Computed values

At the r²SCAN level, a delta-O₇Si₂Y₂(100) slab (Pnma, No. 62) (terminated by 2 O, with Si beneath, from the bulk band edges) shows an IP of 8.33 eV.

According to r²SCAN+rVV10, a chalcopyrite AgGaSe₂(102) slab (Se-terminated, with Ag₂Ga₂Se₂ beneath, from the bulk band edges) has an IP of 5.67 eV.